r2SCAN+SOC gives n-type conduction in orthorhombic K$_2$CuVSe$_4$ in No. 70 (remark: The undoped crystal's own electrons and holes change the coefficient by 10 μV/K or more up to 10¹⁹ per cm³ at 900 K, and the second set's often at heavier doping and lower temperature too. Those values hang on the gap, and on giving electrons and holes the same relaxation time. r2SCAN usually makes a gap too narrow. HSE06 gives these bands a gap of 1.89 eV) a thermoelectric power at 300 K and a carrier density of 1e+18 cm⁻³ of -660 μV K⁻¹, a thermoelectric power at 300 K and a carrier density of 1e+19 cm⁻³ of -462 μV K⁻¹, a thermoelectric power at 300 K and a carrier density of 1e+20 cm⁻³ of -266 μV K⁻¹ and a thermoelectric power at 300 K and a carrier density of 1e+21 cm⁻³ of -88 μV K⁻¹.